Calculated properties

1. CdCu$_{2}$S$_{3}$SeSi(010) slab (space group #8), 7.7 Å film: HISS (remark: doubtful: it includes the strain energy of another functional's geometry) γ$_{surf}$ 0.53 J/m2
2. Li3NbO4 (space group I-43m), As substituting for O (next to 5 Li and 1 Nb), 1 in 16: DFT-HSE06 theoretical largest spacing between adjacent energy levels near the Fermi level 1.611 eV, theoretical HOMO-LUMO gap 1.557 eV, net spin magnetization integrated over the cell 1 μ_B, largest local spin magnetic moment μ$_{spin}$ 0.447 μ_B
3. MgAc2O4 (space group I4/mmm), (100) surface, 7.9 Å film: DFT-r2SCAN ionization energy 4.19 eV
4. Ag$_{6}$Ba$_{2}$Sr (space group #162), point defect Sr$_\text{Ba}^{0}$, 27-atom cell: DFT-r2SCAN average outward relaxation of the first-neighbor shell around the defect -0.063 Å, maximum atomic displacement in the host lattice 0.101 Å
5. Ge$_{11}$Sn (space group #157): DFT-HSE06 theoretical HOMO-LUMO gap 0.124 eV
6. Al$_{9}$Ni$_{2}$Sr (space group #191), point defect V$_\text{Ni}^{0}$, 24-atom cell: DFT-r2SCAN average DOS within approximately ±0.4 eV of the Fermi level 0.308 states/eV per atom
7. MgZn3Sn2O8 (space group C2/m), neutral Zn vacancy (6-fold site), 28-atom cell, from the pure elements: DFT-PBEsol formation energy E$_{f}$ 5.64 eV
8. Au$_{3}$In$_{2}$Sb(010) slab (space group #63), 3.7 Å film: DFT-r2SCAN average DOS within approximately ±0.2 eV of the Fermi level 0.504 states/eV per atom
9. SiTi$_{2}$(100) slab (space group #140), 9.1 Å film: DFT-r2SCAN mean nearest-neighbour distance 2.540 Å, film thickness t from the outermost nuclear positions 7.667 Å, shortest interatomic distance 2.459 Å
10. LaMg$_{2}$Zn$_{2}$(100) slab (space group #139), 8.6 Å film: HSE12 workfunction 3.25 eV
11. Fe$_{4}$GaTi$_{5}$(101) slab (space group #123), 5.7 Å film: r2SCAN+rVV10 (remark: doubtful: it includes the strain energy of another functional's geometry) γ$_{surf}$ 3.03 J/m2
12. NbPd, (101) film, about 9 Å thick ({111} on the underlying cubic axes), with Ta for the outermost Nb: HSEsol theoretical energy gap 0.00 eV
13. rhombohedral GaAlBi2 (space group R3m, no. 160), neutral V_Ga center, 28-atom supercell, elemental reference states: DFT-PBEsol formation energy E$_{f}$ 1.18 eV
14. CrCo5As (space group P4/mmm): DFT-r2SCAN (remark: doubtful) average DOS within approximately ±0.4 eV of the Fermi level 0.887 states/eV per atom, spin polarization ratio near the Fermi energy -73.79 %, largest local spin magnetic moment μ$_{spin}$ 2.423 μ_B
15. Cd$_{2}$Hg$_{2}$STe$_{3}$(11$\bar{2}$0) slab (space group #160), 11.2 Å film: DFT-PBEsol ionization energy 5.17 eV
16. BiBrCl$_{5}$InRb$_{2}$ (space group #1): DFT-HSE06 theoretical energy gap 2.81 eV